Simulation summary

When Ac1 Ba1 Mn1 S4 in Cmcm, no. 63 is calculated with r²SCAN, the magnetization M is 0.57 μB/atom.

When SrMn2C2 in I4/mmm is calculated with r²SCAN, the magnetization M is 0.00 μB/atom.

We ran r²SCAN+U+rVV10 on Cl4 Fe1 H1 in P2$_{1}$/m, no. 11 and found that its magnetization M is 0.00 μB/atom.

We ran r²SCAN on FeCu6Zn3 in P21/m and found that its magnetization M is 0.00 μB/atom.

We ran r²SCAN+rVV10 on RbPuGeS4 in P-1 and found that its magnetization M is 0.71 μB/atom.

When Co8 Ga3 Mn5 in R-3m, no. 166 is calculated with r²SCAN, the magnetization M is 0.27 μB/atom.

We ran r²SCAN on Ag1 Co1 La2 in P2$_{1}$/m, no. 11 and found that its magnetization M is 0.00 μB/atom.

We ran r²SCAN on Mn1 Pd1 Pt1 Zn1 in I-4m2, no. 119 and found that its magnetization M is 0.00 μB/atom.